1. triclinic perovskite BiNiO3, double counting: following, bands: r2scan, kelvin: 600, wavelength: 633: r2SCAN+DMFT at 600 K with no U on the anions, paramagnetic, at long wavelengths long-wave refractive index by DMFT 3.44
2. niobium vanadium oxide (Nb3V3O8) in P21, No. 4: r2SCAN+DMFT at 600 K with no U on the anions, paramagnetic, at long wavelengths long-wave refractive index by DMFT 3.30
3. iron titanium tungsten oxide (Fe5Ti2WO12) in P1, No. 1, double counting: following, bands: pbesol, kelvin: 600, wavelength: 633: PBEsol+DMFT at 600 K with no U on the anions, paramagnetic, at long wavelengths long-wave refractive index by DMFT 2.38
4. ilmenite-type NiMnO3 in R-3, double counting: following, bands: r2scan, kelvin: 600, wavelength: 633: r2SCAN+DMFT at 600 K with no U on the anions, paramagnetic, at long wavelengths long-wave refractive index by DMFT 2.46
5. chromium vanadium oxide (CrV2O4) in Imma, No. 74, double counting: following, bands: r2scan, kelvin: 600, wavelength: 633: r2SCAN+DMFT at 600 K with no U on the anions, paramagnetic, at long wavelengths long-wave refractive index by DMFT 2.36
6. NiPdO3 in R-3, double counting: following, bands: r2scan, kelvin: 600, wavelength: 633: r2SCAN+DMFT at 600 K with no U on the anions, paramagnetic, at long wavelengths long-wave refractive index by DMFT 3.34
7. NiMn2O4 in P4122, double counting: following, bands: r2scan, kelvin: 600, wavelength: 633: r2SCAN+DMFT at 600 K with no U on the anions, paramagnetic, at long wavelengths (remark: with a gap that is probably too wide) long-wave refractive index by DMFT 2.10
8. CuCrP2S6 in P21/c, No. 14: r2SCAN+DMFT at 600 K with no U on the anions, paramagnetic, at long wavelengths long-wave refractive index by DMFT 2.84
9. manganese chromium niobium oxide (MnCrNbO6) in P42nm, No. 102, double counting: following, bands: r2scan, kelvin: 600, wavelength: 633: r2SCAN+DMFT at 600 K with no U on the anions, paramagnetic, at long wavelengths long-wave refractive index by DMFT 2.56
10. bismuth nickel manganese oxide (Bi2NiMnO6) in P21/c, No. 14, double counting: following, bands: pbesol, kelvin: 600, wavelength: 633: PBEsol+DMFT at 600 K with no U on the anions, paramagnetic, at long wavelengths long-wave refractive index by DMFT 2.88
11. MgFe2PdO6 in R3, double counting: following, bands: pbesol, kelvin: 600, wavelength: 633: PBEsol+DMFT at 600 K with no U on the anions, paramagnetic, at long wavelengths long-wave refractive index by DMFT 3.21
12. vanadium oxide (VO2) in P4/nmm, No. 129, double counting: following, bands: r2scan, kelvin: 600, wavelength: 633: r2SCAN+DMFT at 600 K with no U on the anions, paramagnetic, at long wavelengths long-wave refractive index by DMFT 2.47; vs experiment: VO2 (P21/c): refractive index 2.59
13. nickel chromium vanadium oxide (Ni2CrVO6) in R3, No. 146, double counting: following, bands: r2scan, kelvin: 600, wavelength: 633: r2SCAN+DMFT at 600 K with no U on the anions, paramagnetic, at long wavelengths long-wave refractive index by DMFT 2.51
14. BiFeO3 in P4mm: PBEsol+DMFT at 600 K with no U on the anions, paramagnetic, at long wavelengths long-wave refractive index by DMFT 2.46; vs experiment: BiFeO3 (R3c): refractive index 2.6 (film, at 635 nm, transmission)
15. Co2AlRh3Se2S6 in R-3m, No. 166, double counting: following, bands: r2scan, kelvin: 600, wavelength: 633: r2SCAN+DMFT at 600 K with no U on the anions, paramagnetic, at long wavelengths long-wave refractive index by DMFT 3.69
16. orthoferrite SmFeO3 in Pnma, No. 62: PBEsol+DMFT at 600 K with no U on the anions, paramagnetic, at long wavelengths long-wave refractive index by DMFT 2.15
17. niobium vanadium oxide (Nb2V4O9) in P3c1, No. 158, double counting: following, bands: r2scan, kelvin: 600, wavelength: 633: r2SCAN+DMFT at 600 K with no U on the anions, paramagnetic, at long wavelengths long-wave refractive index by DMFT 2.49
18. lanthanum molybdenum oxide (LaMoO3) in Pnma, No. 62, double counting: following, bands: r2scan, kelvin: 600, wavelength: 633: r2SCAN+DMFT at 600 K with no U on the anions, paramagnetic, at long wavelengths long-wave refractive index by DMFT 2.73
19. calcium vanadium oxide (Ca2VO4) in Pbam, No. 55: r2SCAN+DMFT at 600 K with no U on the anions, paramagnetic, at long wavelengths long-wave refractive index by DMFT 2.18
20. inverse trirutile Cr2TeO6: r2SCAN+DMFT at 600 K with no U on the anions, paramagnetic, at long wavelengths long-wave refractive index by DMFT 2.32
21. chromium oxide (Cr3O4) in I41/amd, No. 141, double counting: following, bands: r2scan, kelvin: 600, wavelength: 633: r2SCAN+DMFT at 600 K with no U on the anions, paramagnetic, at long wavelengths long-wave refractive index by DMFT 2.36
22. LuNiO3 in P21/c, double counting: following, bands: r2scan, kelvin: 600, wavelength: 633: r2SCAN+DMFT at 600 K with no U on the anions, paramagnetic, at long wavelengths long-wave refractive index by DMFT 3.63
23. nickel platinum oxide (NiPtO3) in R-3, No. 148, double counting: following, bands: r2scan, kelvin: 600, wavelength: 633: r2SCAN+DMFT at 600 K with no U on the anions, paramagnetic, at long wavelengths long-wave refractive index by DMFT 2.72
24. chromium vanadium oxide (Cr3VO6) in R32, No. 155: r2SCAN+DMFT at 600 K with no U on the anions, paramagnetic, at long wavelengths long-wave refractive index by DMFT 2.73